According to r2SCAN meta-GGA, an O vacancy with added H near the interface of amorphous Al2O3 on β-Ga2O3(-201) (6.0 Å into the β-Ga2O3 from interface 1) (remark: one site in one model; not checked against measurements) has a binding energy (positive if bound) relative to interstitial H 4.3 Å into the β-Ga2O3 (Fermi level at the CBM of β-Ga2O3) of 1.08 eV.